O interstitial near the amorphous Al2O3/amorphous InGa3Zn2O8 interface, 5.4 Å from interface 1 in a-Al2O3, coordinated by 1 Al and 1 O in the 0 charge state and by 3 Al in the -2 charge state
functional: HSE06
remark: one site in one model
net spin magnetic moment in charge state -2: 0.00 Bohr magnetons
length of the shortest bond formed by the O atom, with Al, charge state -2: 1.793 Å
q_IAO(O), charge state -2: -0.90 e

N_Si at a Si dangling-bond site backed by three Si atoms near the Si(001)/SiO2 interface, 0.8 angstroms inside the silicon from interface 2
functional: HSE06
remark: one site in one model
net spin magnetic moment in charge state 0: 0.00 Bohr magnetons
length of the shortest bond formed by the N atom, with Si, charge state 0: 1.816 Å
q_IAO(N), charge state 0: -0.97 e

O-vacancy–2H complex near the interface of an orthorhombic HfO2(100) layer on amorphous SiO2, in orthorhombic HfO2, 0.7 Å from interface 1
functional: HSE06
remark: one site in one model
net spin magnetic moment in charge state -1: 1 Bohr magnetons
largest Hirshfeld-projected spin on any one atom, an Hf atom, charge state -1: 0.39 Bohr magnetons

interstitial C near the interface of HfO2/SiO2 on Si(001) (model 2), 0.1 Å into the amorphous SiO2 from interface 3, the second interface of SiO2 with HfO2, bonded to 2 O + 1 Si at charge +2, bonded to 1 Hf + 1 O + 1 Si at charge -1
functional: HSE06
remark: one site in one model
net spin magnetic moment in charge state -1: 1 Bohr magnetons
length of the shortest bond formed by the C atom, with O, charge state -1: 1.356 Å
q_IAO(C), charge state -1: -0.49 e
largest Hirshfeld-projected spin on any one atom, an C atom, charge state -1: 0.53 Bohr magnetons

Si vacancy with 2 N in place of 2 C beside it near the interface of SiO2 on the polar faces of 4H-SiC, 3.2 Å inside 4H-SiC from interface 1, SiO2/4H-SiC on the (0001) Si face
functional: HSE06
remark: one site in one model; a broken-symmetry spin state
net spin magnetic moment in charge state 0: 0.00 Bohr magnetons
largest Hirshfeld-projected spin on any one atom, an C atom, charge state 0: -0.63 Bohr magnetons

Ga on As's site near the interface of Al2O3 on cation-terminated In0.5Ga0.5As(001), 0.7 Å into the In0.5Ga0.5As from interface 2, the lower cation-terminated (001) face of In0.5Ga0.5As against Al2O3, at a site bonded to 2 Ga + 2 In
functional: HSE06
remark: one site in one model
net spin magnetic moment in charge state 0: 0.00 Bohr magnetons
length of the shortest bond formed by the Ga atom, with O, charge state 0: 1.865 Å
q_IAO(Ga), charge state 0: 0.63 e